## ZrO2 (space group P42/nmc), tetragonal structure, in tension along [100], other stresses relaxed
r2SCAN results
remark: past the first instability in r2SCAN
strain energy at 2.5% tensile strain: 5.0 meV/atom
strain energy at 5% tensile strain: 18.8 meV/atom
strain energy at 7.5% tensile strain: 40.2 meV/atom
strain energy at 10% tensile strain: 67.6 meV/atom
strain energy at 12.5% tensile strain: 99.4 meV/atom
strain energy at 15% tensile strain: 134.0 meV/atom

## RuSi (space group Pm3̄m), tensile axis ∥ [210], all other σ_ij = 0
r2SCAN results
remark: past the first instability in r2SCAN
strain energy at 21.2% tensile strain: 329.5 meV/atom
strain energy at 22.5% tensile strain: 354.2 meV/atom

## Ti2N (space group P42/mnm), anti-rutile-type structure, in tension along [001], other stresses relaxed
r2SCAN results
strain energy at 30% tensile strain: 667.1 meV/atom
strain energy at 32.5% tensile strain: 737.8 meV/atom
strain energy at 35% tensile strain: 807.2 meV/atom

## TiO₂ (space group P4₂/mnm), rutile type, shear system (010)[001], other stress components held at zero
r2SCAN results
remark: past the first instability in r2SCAN
strain energy at 3.5% shear strain: 5.1 meV/atom
strain energy at 7% shear strain: 20.3 meV/atom
strain energy at 10.5% shear strain: 45.3 meV/atom
strain energy at 14% shear strain: 79.6 meV/atom
strain energy at 17.5% shear strain: 122.7 meV/atom
strain energy at 21% shear strain: 173.6 meV/atom

## InAs (space group F4̄3m), (111)[112̄] shear loading, all other σ_ij = 0
r2SCAN results
strain energy at 21% shear strain: 69.8 meV/atom
strain energy at 24.5% shear strain: 90.8 meV/atom
strain energy at 28% shear strain: 113.4 meV/atom
strain energy at 31.5% shear strain: 137.1 meV/atom
strain energy at 35% shear strain: 161.6 meV/atom
strain energy at 38.5% shear strain: 186.5 meV/atom

## Mo (space group Im-3m), ordered alloy with In on 1 of 16 Mo sites, neutral Mo15In cell of symmetry Pm-3m, in tension along [100], other stresses relaxed
r2SCAN results
strain energy at 1% tensile strain: 1.6 meV/atom
strain energy at 2.5% tensile strain: 9.7 meV/atom
strain energy at 5% tensile strain: 36.5 meV/atom
strain energy at 7.5% tensile strain: 76.7 meV/atom
strain energy at 10% tensile strain: 126.5 meV/atom
strain energy at 11.2% tensile strain: 153.5 meV/atom

## ZnO (space group P63mc), wurtzite structure, in biaxial tension in (11-20), equal strains in the plane, free along its normal
r2SCAN results
strain energy at 0.8% biaxial strain: 1.0 meV/atom
strain energy at 2% biaxial strain: 6.0 meV/atom
strain energy at 4% biaxial strain: 24.5 meV/atom
strain energy at 6% biaxial strain: 56.2 meV/atom
strain energy at 8% biaxial strain: 101.2 meV/atom
strain energy at 10% biaxial strain: 158.3 meV/atom

## BAs (space group F4̄3m), compressive loading in the [100] direction, uniaxial stress state
r2SCAN results
E_strain at 0.8% compressive strain: 0.7 meV/atom
E_strain at 2% compressive strain: 4.5 meV/atom
E_strain at 4% compressive strain: 18.0 meV/atom
E_strain at 6% compressive strain: 40.5 meV/atom
E_strain at 8% compressive strain: 71.7 meV/atom
E_strain at 10% compressive strain: 110.9 meV/atom

## Ti2AlC (space group P63/mmc), MAX-phase structure, in shear on (0001) along [2-1-10], other stresses relaxed
r2SCAN results
strain energy at 1.4% shear strain: 1.0 meV/atom
strain energy at 3.5% shear strain: 6.3 meV/atom
strain energy at 7% shear strain: 24.2 meV/atom
strain energy at 10.5% shear strain: 51.6 meV/atom
strain energy at 12.2% shear strain: 67.7 meV/atom
strain energy at 14% shear strain: 84.8 meV/atom

## ZrN (space group Fm3̄m), tensile axis ∥ [111], all other σ_ij = 0
r2SCAN results
remark: past the first instability in r2SCAN
strain energy at 50% tensile strain: 2210.3 meV/atom

## SiC (space group F4̄3m), compressive loading in the [110] direction, uniaxial stress state
r2SCAN results
remark: past the first instability in r2SCAN
E_strain at 24% compressive strain: 1299.2 meV/atom

## InSb (space group F4̄3m), (111)[11̄0] shear loading, all other σ_ij = 0
r2SCAN results
strain energy at 1.4% shear strain: 0.4 meV/atom
strain energy at 3.5% shear strain: 2.4 meV/atom
strain energy at 7% shear strain: 9.6 meV/atom
strain energy at 10.5% shear strain: 21.4 meV/atom
strain energy at 14% shear strain: 37.2 meV/atom
strain energy at 17.5% shear strain: 56.8 meV/atom

## CoFe (space group Pm3̄m), tensile axis ∥ [100], all other σ_ij = 0
PBEsol results
strain energy at 12.5% tensile strain: 56.1 meV/atom
strain energy at 13.1% tensile strain: 60.0 meV/atom
strain energy at 13.8% tensile strain: 63.8 meV/atom
strain energy at 15% tensile strain: 70.9 meV/atom

## PtSi (space group Pnma), MnP structure with b < a < c, under uniaxial tensile stress in the [010] direction
r2SCAN results
remark: in r2SCAN the structure is unstable, or nearly so, even before it's strained
strain energy at 1% tensile strain: 0.8 meV/atom
strain energy at 2.5% tensile strain: 5.0 meV/atom
strain energy at 5% tensile strain: 19.7 meV/atom
strain energy at 7.5% tensile strain: 43.5 meV/atom
strain energy at 10% tensile strain: 75.5 meV/atom
strain energy at 12.5% tensile strain: 113.7 meV/atom

## Hf (space group P6₃/mmc), tensile axis ∥ [101̄0], all other σ_ij = 0
r2SCAN results
remark: past the first instability in r2SCAN
strain energy at 22.5% tensile strain: 288.7 meV/atom
strain energy at 25% tensile strain: 329.9 meV/atom
strain energy at 27.5% tensile strain: 368.9 meV/atom